{"compound": "Sr₂AgBi", "space_group": "Fm3̄m", "method": "rSCAN", "remark": "doubtful: the gap is so narrow that the bands may be crossed or inverted", "theoretical band gap [eV]": 0.11}
{"compound": "Sn3Zn3SeTe5", "space_group": "P2/m", "system": "on the lattice of Pb3Zn3SeTe5", "method": "HSE06", "theoretical band gap [eV]": 0.00}
{"compound": "Ga₄B₃As₇", "space_group": "R3m", "system": "-2% biaxial strain in the (0001) plane", "method": "evGW0@r²SCAN", "theoretical band gap [eV]": 0.93}
{"compound": "Ti₅Co₆Ni", "space_group": "Immm", "system": "+1.5% shear strain between [010] and [100]", "method": "OFR2", "theoretical band gap [eV]": 0.00}
{"compound": "CoSn4", "space_group": "P4/nbm", "method": "HISS", "theoretical band gap [eV]": 0.00}
{"compound": "Al₅N₃PAs", "space_group": "Imm2", "system": "-0.5% biaxial strain in the (010) plane", "method": "HSE06", "theoretical band gap [eV]": 0.50}
{"compound": "K2BaTa2O7", "space_group": "I4/mmm", "system": "on the lattice of K2SrTa2O7", "method": "HLE17", "theoretical band gap [eV]": 2.23}
{"compound": "Pd5SnAs2", "space_group": "Immm", "system": "on the lattice of Ni5SnAs2", "method": "HSE12s", "theoretical band gap [eV]": 0.00}
{"compound": "Mg2RuH6", "space_group": "Fm-3m", "system": "+1% uniaxial strain along [111]", "method": "HSE06", "theoretical band gap [eV]": 4.55}
{"compound": "iron disilicide (FeSi₂)", "space_group": "Cmce", "system": "-1.5% biaxial strain in the (100) plane", "lab value": "unstrained FeSi2 (β, Cmce): band gap = 0.85 eV (direct, approximate)", "method": "PBEsol", "theoretical band gap [eV]": 0.77}
{"compound": "Lu6Se5", "space_group": "C2/m", "method": "r2SCAN", "theoretical band gap [eV]": 0.00}
{"compound": "C₂₀H₁₃Br₂Sb", "space_group": "P1̄", "method": "CAM-B3LYP", "theoretical band gap [eV]": 6.56}
{"compound": "HfZr₂S₅Te", "space_group": "P1", "system": "-2% biaxial strain in the (001) plane", "method": "r²SCAN+D3(BJ)", "theoretical band gap [eV]": 0.68}
{"compound": "Bi3Se4", "space_group": "R-3m", "system": "+2% uniaxial strain along [0001]", "method": "r²SCAN+D3(BJ)", "theoretical band gap [eV]": 0.00}
{"compound": "C₄H₅NO₄Se", "space_group": "P1̄", "system": "+2.4% uniaxial strain along [010]", "method": "LDA", "theoretical band gap [eV]": 2.45}
{"compound": "Cd₃GeS₃Te", "space_group": "Amm2", "system": "-1.5% biaxial strain in the (001) plane", "method": "DD-r²SCANH", "theoretical band gap [eV]": 1.67}